Calculations on In-site Mg in luzonite-type InGa₃N₄ (chemical potential limit: equilibrium with host decomposition phases) with r²SCAN with HSE06 band edges (remark: further charges may be stable) yield an energy of formation for net charge 0 with the electron chemical potential at the VBM of 1.35 eV and an energy of formation for net charge -1 with the electron chemical potential at the VBM of 1.81 eV.
With r²SCAN+rVV10 with HSE06 band edges, we obtain for In on Cd's site in HgCd2Te3 (space group Cmc21) (in the growth that favours it most) a ΔHf (EF = E_VBM + Eg/2) of 0.01 eV.
With r2SCAN meta-GGA, we obtain for Zn in dilute solid solution in Sr₂Cu₂O₅ (space group Pbam) (remark: it replaces Cu; with a chemical potential of -0.94 eV for the replaced atom) a heat of solution ΔH_sol from the pure element of -1.98 eV.
With HSE06 hybrid DFT, we obtain for a complex of Al-site La and Al-site Hf in alpha-aluminum oxide (space group R3̄c) (remark: some electrons of Hf_Al–La_Al(-2) may be the host's own; the host may rearrange around Hf_Al–La_Al(-2)) a M_tot (q = -2) of 1 μB.
With r²SCAN+U, we obtain for the SrCaCo(PO₄)₂ (001) surface (space group P1̄) (Co termination above O, from the bulk band edges) an EA of 1.96 eV.
Calculations on the YIrSi₃ (001) surface (space group I4mm) (a half layer of Y termination above Si and, on the other side, a half layer of Y termination above Ir) with r2SCAN meta-GGA yield an average surface energy of the two slab faces of 1.93 J m⁻² and an azimuthally averaged mean surface stress (tensile > 0) of 1.0 N/m.
Calculations on the (100) surface of Cs3Co(NO2)6 (space group Fm-3) (ending in half a plane of Cs over 2 O) with r²SCAN+U yield a calculated energy gap at the surface of 3.08 eV.
Calculations on the TiIr (100) surface (space group Pm3̄m) (a half layer of Ir termination above Ti) with r2SCAN meta-GGA yield a perpendicular relaxation of the outermost iridium atoms away from the slab's central plane of -0.25 Å.
Calculations on Cd-site In in K₃Cd₂SbO₆ (space group C2/m) (defect formation energy minimized over growth conditions) with r²SCAN with HSE06 band edges (remark: further charges may be stable) yield an energy of formation for net charge +1 with the electron chemical potential at the VBM of -2.43 eV and an energy of formation for net charge 0 with the electron chemical potential at the VBM of 0.85 eV.
Calculations on a neutral Se vacancy in Ge₅Te₄Se (space group I4/mmm) (Se-rich) with r²SCAN+rVV10 (remark: Another defect let the crystal relax to a form that is 18 meV per atom lower, so the crystal is unstable at 0 K, and these numbers are for the undistorted form) yield a defect formation energy of 2.51 eV.
Calculations on the NdZn₂ (110) surface (space group Imma) (Zn termination above Nd) with r2SCAN meta-GGA yield a tensile surface stress τ averaged over in-plane directions of 0.8 N/m.
With r2SCAN meta-GGA, we obtain for the (0001) surface of Al5C3N (space group P63/mmc) (ending in Al over C, from the bulk band edges) an ionisation energy of 4.30 eV.